DFT results

r²SCAN on r²SCAN+rVV10 geometries gives an I atom (bonded to Hf, and to Hf of the surface) of intact adsorbed HfI4 on fluorinated monoclinic HfO2(-111), with 18.3 F per nm² (coverage 0.76 per nm²) (remark: the surface is metastable, as it has a lower form; at best metastable, as a reacted form is lower; a bond of the surface opens) a Bader charge of I (ground state) of -0.49 e, a Bader charge of I (with the core hole, counting its charge) of 0.11 e and an adsorbate's gain of Bader electrons with the core hole (which overstates the charge transfer) of 0.24.